Calculated properties

formula  space group  functional  remark  result
YZn2Ga6  P6/mmm  r2SCAN  -  volume 18.4 Å³/atom
InSbF6  R-3  r2SCAN  doubtful: two programs disagree under PBEsol  electron effective mass 0.86 m_e
InGa6Sb3As4  R3m  SevenNet-l3i5 (machine-learned potential)  -  formation energy -0.21 eV/atom
In2F3  C2/m  evGW@r2SCAN  -  computed band gap 2.99 eV